Calculated properties

According to DFT-PBEsol, Nb4N5 (I4/m) (-0.75% uniaxial strain along [100]) has a DOS within ~0.2 eV of EF of 0.205 states/eV per atom, a strain-induced change in total energy of 0.997 meV atom⁻¹ and a σ (uniaxial, tension positive) of -3.919 GPa.
As measured, In2Au (Fm-3m) has a formation enthalpy of -0.26 eV/atom (298.15 K). According to RPA@r²SCAN, In2Au (No. 166) (remark: doubtful: it includes the strain energy of another functional's geometry) has a formation energy of -0.1 eV/atom.
At the hybrid DFT (HSE06) level, GaLaSi2 (No. 164) (with the lattice vectors of LaAlSi2) shows a lowest ω_opt(Γ) (< 0 if imaginary) of 62.52 cm⁻¹.
At the hybrid DFT (HSE06) level, ZnPt2Rh (No. 65) shows a formation energy of -0.4 eV/atom.
At the GLLB-SC level, CdZn2STe2 (I-4m2) shows a directional harmonic mean hole mass ⟨1/mh*⟩⁻¹ of 0.239 m_0.
According to PBEsol+SOC, Zn3MnBa4Ge4 (No. 121) has a magnetic moment per atom of 0.4 Bohr magnetons per atom.
At the HSE12s level, CuTi3 (No. 225) (with the lattice vectors of Ti3Ir) shows a calculated band gap of 0.0 eV.
According to SevenNet-l3i5 (machine-learned potential), ZrTiZn (P4/mmm) has a V/N of 18 Å³/atom.